According to r²SCAN+rVV10, Bᵢ[0] in trigonal Ti₃O (#163) (simulation box of 48 atoms) has a calculated E_gap (HOMO-LUMO) of 0.000 eV.
According to PET-OMat-S+D3(BJ) (machine-learned potential), a two-dimensional structure of monoclinic InGa₅Te₆ (#8) (1 ML) has a ΔE_f of -0.23 eV/atom.
At the PET-OMat-S (machine-learned potential) level, Al_Zn in orthorhombic MgZnSiO₄ (#24) (1 out of 4) shows a substitutional energy of -1.38 eV.
At the PBE level, tetragonal ZrO₂ (#137) shows a lattice parameter along the a axis of 3.623 Å, a lattice parameter c of 5.280 Å, a calculated density of 5.905 g/cc, an average nearest-neighbor distance ⟨d_NN⟩ of 2.080 Å and a mean bond length at the Zr site for 4-fold coordination of 2.080 Å. In the lab, it shows a = 5.11 Å (tetragonal, face-centred fluorite-type cell) and a density of 6.1 g/cm³ (tetragonal, theoretical density).
At the PBE+D3(BJ) level, monoclinic NbWS₄ (#8) shows a cell volume per atom of 17.8 Å3/atom.
According to PET-OMat-S (machine-learned potential), Vac_Si[0] in rhombohedral Zr₃Si₃N₈ (#146) (28-site supercell, all Δμ = 0 relative to the elemental phases) has a formation enthalpy of 6.26 eV.
At the r²SCAN0+D4 level, the (0001) α-quartz SiO₂ surface (#154) (12.7 Å thick) shows a calculated E_gap of 6.66 eV. In experiments on bulk SiO2 (quartz, P3121), the band gap is 9.0 eV (approximate).
At the LDA level, Bi_Se (next to 2 Sn and 1 Zr) in monoclinic ZrSnSe₄ (#10) (1 out of 16) (remark: doubtful: it includes the strain energy of another functional's geometry) shows a substitutional energy of 1.15 eV.
According to MACE-MPA-0 (machine-learned potential), the (010) orthorhombic SnS surface (#62) (6.0 Å thick) has a surface energy of 0.41 J/m2.
According to PBEsol, Zn substituting for Al (site 1 of 4) in NaZrAl4 (Pm) (1 in 16) has a substitutional energy of 0.21 eV.
According to r²SCAN+rVV10, Ni_Fe in monoclinic KFeSe₂ (#15) (1 out of 8) has a net μ_spin per cell of 2 μ_B and a max. atomic spin moment m_s of 3.330 μ_B.
At the PBE+D3(BJ) level, Vac_Si[0] (site 4 of 4) in monoclinic GeSi₂N₄ (#6) (28-site supercell, all Δμ = 0 relative to the elemental phases) (remark: doubtful: it includes the strain energy of another functional's geometry) shows a formation enthalpy of 11.71 eV.
According to PBE+D3(BJ), monoclinic HfTiS₂Se₂ (#10) has an average layer spacing d_avg of 5.851 Å.
At the PBE+D3(BJ) level, NbSe2 (P63/mmc) shows an electronic DOS in a window of about ±0.2 eV centered on the Fermi energy of 0.918 states/eV per atom.
At the PBE level, the (111) fluorite-type NiSi₂ surface (15.6 Å thick) (remark: doubtful: it includes the strain energy of another functional's geometry) shows a surface energy of 1.09 J/m2.
According to PBE, In3AlGa2P3As3 (P31m) has a cell volume per atom of 25.0 Å3/atom.
According to rigid-ion Morse (force field), monoclinic GeTi₂O₆ (#5) (remark: doubtful) has a cell volume per atom of 18.5 Å3/atom.
According to HSE06@PBE, the (112̄0) rhombohedral Li₂TaNbO₆ surface (#148) (5.2 Å thick) (remark: doubtful: the cells may differ in a second way, such as a distortion that only some of them made, so their differences needn't come from the stated change) has a VBM depth below vacuum of 7.84 eV.
At the r2SCAN level, Ga substituting for Ge in GeSiO4 (P-421m) (1 in 4) shows a calculated largest energy gap near the Fermi level of 3.917 eV and a calculated E_gap (HOMO-LUMO) of 0.000 eV.
According to LDA, the (001) orthorhombic MnNi₂Ge₂ surface (#63) (9.6 Å thick) (remark: doubtful) has a surface energy of 0.88 J/m2.
According to RPBE, the (100) monoclinic FePdSi₂ surface (#4) (13.9 Å thick) (remark: doubtful: it includes the strain energy of another functional's geometry) has a surface energy of 0.89 J/m2.
According to PBE, Sc2YInAl2N6 (P1) has a shear modulus (VRH average) of 54.92 GPa, an aggregate Young's modulus Y (VRH) of 146.0 GPa, an ω_max(Γ) of the simulation cell of 683.7 cm-1, an energy of mixing ΔE_mix (reference states: ScInAlN₃ and ScYAlN₃, both in space group Cc) of 4.525 meV atom⁻¹ and a directionally averaged hole effective mass (harmonic mean) of 2.074 m_e.
According to PBE+D3(BJ), a two-dimensional structure of monoclinic SnSSe (#8) (1 ML) has a cleavage energy of 0.34 J/m2.
According to PBEsol, the (001) tetragonal Ba₂SnO₄ surface (#139) (6.7 Å thick) has an EA of 1.41 eV.
At the PBEsol level, a two-dimensional structure of PbSnI₂Br₂ shows an EA of 4.16 eV.
According to HSE03, Ag_Hg in cubic HgMnO₃ (#221) (Ag doping level: 12.5%) has a net μ_spin per cell of 25.01 μ_B and a max. atomic spin moment m_s of 2.523 μ_B.
According to WC, a (111) slab of NiAs₂ (thickness ≈ 10 Å, Bi substituted for the outermost As) has a work function Φ of 4.01 eV.
At the MACE-MPA-0 (machine-learned potential) level, the (112̄0) rhombohedral ZrNbC₂ surface (#166) (4.8 Å thick) shows a surface energy of 3.01 J/m2.
According to PBE+D3(BJ), a sheet of Bi2Sb4Se6Te3 (C2/m) (2 layers) has an average nearest-neighbor distance ⟨d_NN⟩ of 2.874 Å, a geometric thickness (center to center of the outermost atoms) of 16.97 Å and an average layer spacing d_avg of 9.658 Å.
At the r²SCAN+rVV10 level, Sb substituting for S (site 4 of 4) in WMo3S8 (Pmm2) (1 in 16) (remark: doubtful: the moment doesn't fit the electron count, so bands are partly filled on this k-mesh) shows a calculated largest energy gap near the Fermi level of 0.890 eV and a calculated E_gap (HOMO-LUMO) of 0.000 eV.
At the PBE+D3(BJ) level, monoclinic TaMo₃S₅Se₃ (#6) shows an electronic DOS in a window of about ±0.4 eV centered on the Fermi energy of 0.233 states/eV per atom.
At the PBE level, tetragonal Zr₂Au (#139) shows a lattice parameter along the a axis of 3.313 Å and a lattice parameter c of 11.66 Å. Measurements on it find a = 3.28, c = 11.6 Å (C11b).